## BN (F-43m, No. 216), molybdenum in an interstitial position (Mo<sub>i</sub>), neutral defects, 1 × 10²⁰ cm⁻³, 300 K, RTA
r2SCAN + T-matrix and Boltzmann transport results
remark: this method missed its lab check
frequency up to which the spectral thermal conductivity integrates to 50% of κ<sub>lat</sub>: 6.5 THz
phonon mean free path (MFP) at which cumulative κ reaches 50% of the total: 56 nm